DFT results

formula	system	method	remark	energy change on adsorption of the intact molecule (negative if bound) [eV]
methyl-terminated amorphous SiO$_{2}$ with residual OH (2.8 Si-CH$_{3}$ and 1.4 OH per nm²), a model of SiOCH	bis(acetylacetonato)dicarbonylruthenium adsorbed on a full inhibitor layer of (dimethylamino)trimethylsilane (bound by SiMe3(NMe2) + H* → SiC3H9* + C2H7N; 0.7 per nm²), 1.45 nm² cell	ωB97M-V//r²SCAN+rVV10	not checked against measurements; one patch of a glass that a learned potential made; the slab may have a lower form	-1.05
hydroxylated m-ZrO$_{2}$($\bar{1}$11) slab carrying 4.5 bridging OH per nm²	tricarbonyl(trimethylenemethane)ruthenium adsorbed on a full inhibitor layer of 3-hexyne (bound by hexyne + H* → C6H11*; 3.0 per nm²), less one molecule per cell,, 1.33 nm² cell	rev-vdW-DF2//r²SCAN+rVV10	not checked against measurements; includes a rearrangement of the surface; the reference layer relaxed to a lower form	-0.38
model Ru native oxide: disordered RuO$_{2}$ overlayer on Ru(0001), 3.8 OH per nm²	HfCl4 adsorbed on a full inhibitor layer of acetylacetone (enol) (bound by Hacac + OH* → C5H7O2* + H2O; 2.5 per nm²), less one molecule per cell,, 1.57 nm² cell	optB88-vdW//r²SCAN+rVV10	not checked against measurements; its electronic state is in doubt; one patch of a glass that a learned potential made	-1.95
bare Ru(0001) surface	HfCl4 adsorbed on a full inhibitor layer of pivalic acid (bound by tBuCOOH → C5H9O2* + ½ H2; 3.8 per nm²), less one molecule per cell,, 1.57 nm² cell	r²SCAN+rVV10	not checked against measurements; it binds more strongly between the inhibitors	-0.55
amorphous HfO$_{2}$ with 6.7×10¹⁴ OH/cm²	GeH4 adsorbed, 1.19 nm² cell	HSE06-D3(BJ)//r²SCAN+rVV10	not checked against measurements; one patch of a glass that a learned potential made	-0.52
amorphous Si$_{3}$N$_{4}$ surface with 4.3 NH$_{2}$ nm⁻² and 4.3 NH nm⁻²	MoCl5 adsorbed on a full inhibitor layer of HCOOH (bound by HCOOH + NH2* → CHO2* + NH3; 4.3 per nm²), less one molecule per cell,, 1.16 nm² cell	optB88-vdW//r²SCAN+rVV10	not checked against measurements; one patch of a glass that a learned potential made; the slab has a lower form	-1.34
bare Pt(111) surface	MoCl5 adsorbed, 1.07 nm² cell	RPBE//r²SCAN+rVV10	not checked against measurements; includes a change of the surface's moments; its electronic state is in doubt	-0.42
bare W(110) surface	trichloro(cyclopentadienyl)hafnium adsorbed on a full inhibitor layer of bis(dimethylamino)dimethylsilane (bound by SiMe2(NMe2)2 → SiC4H12N* + C2H6N*; 1.3 per nm²), 1.48 nm² cell	rev-vdW-DF2//r²SCAN+rVV10	not checked against measurements	-0.48